Calculated properties

At the PBEsol level, the (0001) surface of hexagonal tantalum digermanide (TaGe2) [P6222] (6.7 Å film) shows a surface energy γ of 2.07 J/m².
According to LDA (VWN), the (010) surface of NiSi [Pmmn] (9.8 Å film) (remark: doubtful: it includes the strain energy of another functional's geometry) has a surface energy γ of 2.04 J/m².
According to PBE+D3, a trigonal CaGaGeH(11-20) slab [P3m1] (10.4 Å film) (remark: doubtful: it includes the strain energy of another functional's geometry) has a surface energy γ of 0.96 J/m².
At the EAM (force field) level, the (11-20) surface of PtAg [P-6m2] (7.0 Å film) shows a surface energy γ of 1.83 J/m².
According to PBE, a Pt2Mo-type MoNi2(001) slab (3.8 Å film) (remark: doubtful: it includes the strain energy of another functional's geometry) has a surface energy γ of 2.56 J/m².
At the PET-OMat-S+D3(BJ) (machine-learned potential) level, a zincblende zinc sulfide(110) slab (9.5 Å film) shows a surface energy γ of 0.69 J/m².
According to PBEsol, a tetragonal AgPdMn2As2(001) slab [P-4m2] (13.0 Å film) (remark: not the ground state) has a surface energy γ of 0.75 J/m².
According to PBEsol+D3, the (110) surface of TlBi [F-43m] (19.4 Å film) (remark: doubtful: it includes the strain energy of another functional's geometry) has a surface energy γ of 0.39 J/m².
At the PBE level, a 2H-copper scandium oxide(11-20) slab (8.0 Å film) (remark: doubtful: it includes the strain energy of another functional's geometry) shows a surface energy γ of 1.14 J/m².
According to LDA, a trigonal K2Sn2CTe(11-20) slab [P3m1] (5.7 Å film) (remark: doubtful: it includes the strain energy of another functional's geometry) has a surface energy γ of 0.24 J/m².
According to MACE-MPA-0 (machine-learned potential), an orthorhombic Hf2CN(010) slab [Pmmn] (4.6 Å film) has a surface energy γ of 1.82 J/m².
At the PBE level, the (010) surface of Ta2O5 [Cmmm] (6.6 Å film) shows a surface energy γ of 0.62 J/m².
According to MACE-MPA-0 (machine-learned potential), a tetragonal HfTa2C3(001) slab [I4/mmm] (20.2 Å film) has a surface energy γ of 2.10 J/m².
According to SevenNet-l3i5 (machine-learned potential), the (010) surface of MgZn2O3 [Imm2] (9.8 Å film) has a surface energy γ of 0.89 J/m².
At the PBEsol level, a tetragonal LiBeAs(100) slab [P4/nmm] (7.5 Å film) shows a surface energy γ of 0.71 J/m².
At the PBE level, a tetragonal Na2ClF(110) slab [P4/mmm] (13.3 Å film) shows a surface energy γ of 0.03 J/m².
According to PBE, the (110) surface of V2CN [P4/mmm] (6.2 Å film) has a surface energy γ of 1.17 J/m².
According to PBE, an orthorhombic MoRuN2(100) slab [Pnnm] (9.9 Å film) has a surface energy γ of 0.96 J/m².
At the PET-OMat-S (machine-learned potential) level, a trigonal Si2CGe(11-20) slab [P3m1] (5.3 Å film) shows a surface energy γ of 1.01 J/m².
According to PET-OMat-S+D3(BJ) (machine-learned potential), an orthorhombic ordered ZnS0.4Se0.2Te0.4(010) slab [Imm2] (4.1 Å film) has a surface energy γ of 0.44 J/m².
At the PBE level, an orthorhombic TiGeO4(010) slab [Cmmm] (6.5 Å film) shows a surface energy γ of 0.56 J/m².
At the r²SCAN level, a tetragonal PtCuAl4(101) slab [P4/mmm] (6.7 Å film) (remark: doubtful: it includes the strain energy of another functional's geometry) shows a surface energy γ of 1.30 J/m².
At the r²SCAN level, an orthorhombic Pd2GaSb(100) slab [Pmn21] (7.4 Å film) (remark: doubtful: it includes the strain energy of another functional's geometry) shows a surface energy γ of 1.02 J/m².
According to MACE-MPA-0 (machine-learned potential), a cubic NaLiSiH6(110) slab [F-43m] (5.0 Å film) has a surface energy γ of 0.35 J/m².
At the PBE level, the (100) surface of Fe2Co [Fmmm] (4.3 Å film) shows a surface energy γ of 2.55 J/m².
Experimentally, Se (P3121) has a mean surface energy of 0.291 J/m² (sessile drop). According to LDA, the (110) surface of orthorhombic selenium (Se) [Pbam] (18.1 Å film) (remark: doubtful: it includes the strain energy of another functional's geometry) has a surface energy γ of 0.25 J/m².
According to PBEsol, a rocksalt strontium oxide(001) slab [Fm-3m] (7.7 Å film) has a surface energy γ of 0.58 J/m².
At the rSCAN level, a trigonal ordered Ga0.5Al0.5P(11-20) slab [P3m1] (7.7 Å film) (remark: doubtful: it includes the strain energy of another functional's geometry) shows a surface energy γ of 0.86 J/m².
At the MACE-MPA-0 (machine-learned potential) level, the (001) surface of MoP4 [C2/c] (10.8 Å film) shows a surface energy γ of 0.93 J/m².
At the PW91 level, the (0001) surface of C40 VSi2 [P6422] (10.6 Å film) (remark: doubtful: it includes the strain energy of another functional's geometry) shows a surface energy γ of 2.09 J/m².
According to PBE, a tetragonal Cd2ZnTe3(100) slab [I-4m2] (6.8 Å film) has a surface energy γ of 0.23 J/m².
According to PBE, a monoclinic AuAl(010) slab [P21/m] (3.5 Å film) has a surface energy γ of 0.87 J/m².